[r2SCAN] B33 ZrAl: field gradient Vzz (Zr) = -8.36 ×10²¹ V/m², field gradient's asymmetry (Zr) = 0.58, quadrupole coupling size (Zr) = 35.6 MHz, highest NQR line (Zr) = 10.1 MHz, field gradient Vzz (Al) = 2.06 ×10²¹ V/m², field gradient's asymmetry (Al) = 0.28
[r2SCAN] SrPd2AlSn (No. 129): states at the Fermi level per eV per atom of its element (Sr 4d) = 0.57, states at the Fermi level per eV per atom of its element (Pd 4d) = 0.27, states at the Fermi level per eV per atom of its element (Al 3p) = 0.78, states at the Fermi level per eV per atom of its element (Sn 5s) = 0.062, states at the Fermi level per eV per atom of its element (Sn 5p) = 0.63